HgZnSnTe4 in I-4, temperature: 600, carriers: electrons, doping: 19 / r²SCAN / ratio of the best axis's peak power factor with electrons at 600 K by AMSET to the worst axis's at that doping 6.5 / peak figure of merit with electrons at 600 K for an assumed lattice 0.65 / electrons' deformation potential 1.3 eV / electronic permittivity, as AMSET was given it 10.4